PBEsol run on MgZn2-type HfMn2, Zr atom occupying a Hf lattice site (Zr_Hf), 1 out of 12 (remark: doubtful: the cells may be in different spin or electronic states, so their differences needn't come from the stated change) finished: substitution energy = 0.21 eV
PBEsol run on Cu2CrS4, neutral missing Cu atom (v_Cu) in a sheet, simulation box of 28 atoms finished: ionization potential = 5.47 eV
SOGGA run on Mn5Co (Cmmm, No. 65) (remark: doubtful: it includes the strain energy of another functional's geometry) finished: energy of formation = 0.01 eV per atom
LDA run on Rb2AgBiCl6 (I4/m, No. 87), Se atom occupying a Cl lattice site (Se_Cl) (4-fold site), 1 out of 18 (remark: doubtful: it includes the strain energy of another functional's geometry) finished: substitution energy = 2.44 eV
r2SCAN run on Cu2SnS3, (010) slab, around 11 Å in thickness, indices relative to the ordered structure's axes, outermost S exchanged for Se finished: ionization potential = 4.59 eV
r2SCAN run on Hf2Zr2C3 (P-1), (001) surface, 5.6 Å film finished: work function = 2.99 eV
PBEsol run on HfTa5C6 (P-3m1), neutral Ta-on-Hf antisite, 48-atom cell finished: density of states within about 0.4 eV of the Fermi level = 0.298 states/eV per atom
r2SCAN+D3(BJ) run on HRhS2 (Pmn2_1, No. 31) finished: mean electron mass = 0.34 electron masses
MACE-MPA-0 (machine-learned potential) run on Nb4Mo (I4/m) finished: bulk modulus = 190 GPa
PBEsol run on FrCdP(100) surface (P4/nmm, No. 129), 9.0 Å thick film finished: surface energy = 0.41 J/m²
r2SCAN run on WMn2Ga (Fm-3m, No. 225) finished: calculated band gap = 0.00 eV
SevenNet-0 (machine-learned potential) run on Ti3Mo2Al2C3 (R3m, No. 160), neutral missing C atom (v_C) (site 3 of 3), 40-atom supercell, referenced to the pure elements finished: defect formation energy = 1.77 eV